Simulation summary

r²SCAN+rVV10 gives ordered MgS0.25Se0.25Te0.5 [Aem2] (remark: doubtful: it includes the strain energy of another functional's geometry) a total energy with respect to the Pmm2-ordered phase of -15.91 meV per atom.
DFT (PBE) gives Pb4SSeTe2 [Pmmm] a total energy with respect to the Pmm2-ordered phase of 30.09 meV per atom.